r2SCAN on HSE06 geometries predicts that the point defect H_i in α-Al2O3 in R-3c (charge 0, spin 1/2, about S6 symmetry, nucleus: Al with 6 O at 1.85 to 1.98 Å, 2.77 Å from the atom with the most spin, mean of 6 alike) (remark: this charge is never the stable one; the isotropic part lacks core polarization) has an isotropic ²⁷Al HFCC of -2.56 MHz and a b(²⁷Al) = (A_∥ − A_iso)/2 of 0.70 MHz.
DD-PBE0 on HSE06 geometries predicts that N on Al's site in wurtzite AlN in P63mc (charge +3, spin 1/2, about Cs symmetry, nucleus: Al with 4 N at 1.88 to 1.90 Å, 4.6 Å from the atom with the most spin, mean of 2 alike) (remark: the isotropic part lacks core polarization) has an isotropic ²⁷Al HFCC of 5.54 MHz and a b(²⁷Al) = (A_∥ − A_iso)/2 of 1.21 MHz.
DD-PBE0 on HSE06 geometries predicts that Al_Si–As_Si in low quartz (SiO2) (charge +1, spin 1/2, about C1 symmetry, nucleus: Al with 4 O at 1.68 to 1.81 Å, part of the defect, 1.81 Å from the atom with the most spin) (remark: HSE06, which gave the structure, may spread the hole too far; the isotropic part lacks core polarization) has an isotropic ²⁷Al HFCC of -25.0 MHz and a b(²⁷Al) = (A_∥ − A_iso)/2 of 1.20 MHz.
r2SCAN on HSE06 geometries gives Al_Si–Pt_Si in Si (charge 0, spin 1/2, about C1 symmetry, nucleus: Al with 3 Si at 2.43 to 2.45 Å and 1 Pt at 2.44 Å, part of the defect, 3.86 Å from the atom with the most spin) (remark: the isotropic part lacks core polarization) an isotropic ²⁷Al HFCC of -14.2 MHz and a b(²⁷Al) = (A_∥ − A_iso)/2 of -0.93 MHz.
PBEsol on HSE06 geometries predicts that Al_Zr–V_O in HfZrO4 in Pc (polar orthorhombic phase, Hf and Zr in alternate (001) planes, charge +2, spin 1/2, on the O site with 2 Hf and 2 Zr at a mean 2.19 Å, about C1 symmetry, nucleus: Al with 6 O at 1.92 to 1.98 Å, part of the defect, 1.95 Å from the atom with the most spin) (remark: the isotropic part lacks core polarization) has an isotropic ²⁷Al HFCC of -21.6 MHz and a b(²⁷Al) = (A_∥ − A_iso)/2 of 0.78 MHz.
DD-PBE0 on HSE06 geometries gives the point defect Al_Ti in rutile TiO2 in P42/mnm (charge +1, spin 1, about Cs symmetry, nucleus: Al with 6 O at 1.87 to 1.95 Å, part of the defect, 1.95 Å from the atom with the most spin) (remark: the isotropic part lacks core polarization) an isotropic ²⁷Al HFCC of -18.5 MHz and a b(²⁷Al) = (A_∥ − A_iso)/2 of -0.53 MHz.